Simulation summary

## (110) Rb₄Mg₃H₁₀ surface in Cmce, #64, outermost layer H, subsurface Mg and, on the other side, outermost layer Rb, subsurface MgH₂
DFT (r2SCAN) results
mean surface energy γ: 0.35 J/m²
depth of empty surface states below the conduction band minimum: 0.26 eV
isotropic part of the mean tensile surface stress: 0.2 N/m

## (101̄0) Ti₃O surface in P312, #149, outermost layer Ti₆O₂, subsurface Ti₆O₃ and, on the other side, outermost layer Ti₆O, subsurface Ti₆O₃
DFT (r2SCAN) results
mean surface energy γ: 2.31 J/m²
isotropic part of the mean tensile surface stress: 2.2 N/m

## ZnO in P63mc, (10-10) surface, ending in ZnO over ZnO
DFT (r2SCAN) results
mean surface energy γ: 1.47 J/m²
ESS − EV (filled surface states): 0.96 eV
isotropic part of the mean tensile surface stress: -0.4 N/m

## C10H8N6Se2Zn in Cmce, (130) surface, ending in H over HSe, 2 C (out of C4H2N), N, C, CH (out of C4H2N), H, N, Zn, HSe, C3HN (out of C4H2N), N, C, N, C3H2N (out of C4H2N), Se (out of HSe), H, N, Zn, N and HSe and, on the other side, ending in H over H (out of HSe), C (out of C4H2N), C, CH (out of C4H2N), H, N, HSe, C3HN (out of C4H2N), N, C, C2H2N (out of C4H2N), H, N, Zn, N and HSe
r²SCAN+rVV10 results
mean surface energy γ: 0.19 J/m²
ESS − EV (filled surface states): 0.22 eV
isotropic part of the mean tensile surface stress: 0.0 N/m

## (101̄1) Sr₇Hf(BO₃)₆ surface in R3̄, #148, outermost layer Sr, subsurface O and, on the other side, outermost layer O, subsurface B
DFT (r2SCAN) results
mean surface energy γ: 0.96 J/m²
ESS − EV (filled surface states): 0.64 eV
isotropic part of the mean tensile surface stress: 0.3 N/m

## (101̄1) Ca₃RuO₆ surface in R3̄, #148, outermost layer O, subsurface Ca and, on the other side, outermost layer CaO₂, subsurface Ru
DFT (r2SCAN) results
mean surface energy γ: 0.97 J/m²
isotropic part of the mean tensile surface stress: -0.5 N/m

## (101̄0) CaCu5-type YNi₅ surface, outermost layer YNi, subsurface Ni and, on the other side, outermost layer Ni, subsurface 2 Ni
DFT (r2SCAN) results
mean surface energy γ: 2.08 J/m²
isotropic part of the mean tensile surface stress: 1.5 N/m

## LaBiIn2Se4 in P2/m, (10-1) surface, ending in Se over LaIn and, on the other side, ending in Se over BiIn
r²SCAN+rVV10 results
mean surface energy γ: 0.39 J/m²
isotropic part of the mean tensile surface stress: 0.2 N/m

## (0001) Y₅Sn₃ surface in P6₃/mcm, #193, outermost layer Y₃Sn₃, subsurface 2 Y and, on the other side, outermost layer 2 Y, subsurface Y₃Sn₃
DFT (r2SCAN) results
mean surface energy γ: 1.07 J/m²
isotropic part of the mean tensile surface stress: 0.5 N/m

## (113) Cu₂CdSiTe₂Se₂ surface in Fmm2, #42, outermost layer Cu, subsurface Se and, on the other side, outermost layer Te, subsurface Si
r²SCAN+rVV10 results
mean surface energy γ: 0.52 J/m²
isotropic part of the mean tensile surface stress: 0.4 N/m

## (100) TiTa₃C₄ surface in Pm3̄m, #221, outermost layer Ta₂C₂, subsurface TiTaC₂ and, on the other side, outermost layer TiTaC₂, subsurface Ta₂C₂
DFT (r2SCAN) results
mean surface energy γ: 1.69 J/m²
isotropic part of the mean tensile surface stress: 4.2 N/m

## double perovskite Sr2AlTaO6 in Fm-3m, (100) surface, ending in AlTaO4 over Sr2O2 and, on the other side, ending in Sr2O2 over AlTaO4
DFT (r2SCAN) results
mean surface energy γ: 1.43 J/m²
ESS − EV (filled surface states): 0.88 eV
isotropic part of the mean tensile surface stress: 3.0 N/m

## (101) AgPtGaO₄ surface in Imma, #74, outermost layer Ga, subsurface Ag and, on the other side, outermost layer Ag, subsurface 3 O
DFT (r2SCAN) results
mean surface energy γ: 1.37 J/m²
isotropic part of the mean tensile surface stress: 0.6 N/m

## (201̄) Zr₅Te₈ surface in C2/m, #12, outermost layer Zr, subsurface 4 Te and, on the other side, outermost layer 4 Te, subsurface Zr
r²SCAN+rVV10 results
mean surface energy γ: 0.64 J/m²
isotropic part of the mean tensile surface stress: -0.2 N/m

## (0001) YCuAl surface in P6̄2m, #189, outermost layer Cu₂Al₃, subsurface Y₃Cu and, on the other side, outermost layer Y₃Cu, subsurface Cu₂Al₃
DFT (r2SCAN) results
mean surface energy γ: 1.58 J/m²
isotropic part of the mean tensile surface stress: 0.8 N/m

## (001) Pr₂Mn₃Sb₄S₁₂ surface in P1̄, #2, outermost layer Sb (out of SbS), subsurface S, S, S, Sb, Pr, S, S, Mn, S, S, Pr, Sb, S, S, S, Mn, SbS and SbS and, on the other side, outermost layer Mn, subsurface S (out of SbS) and SbS
DFT (r2SCAN) results
mean surface energy γ: 0.38 J/m²
depth of empty surface states below the conduction band minimum: 0.79 eV
isotropic part of the mean tensile surface stress: 0.0 N/m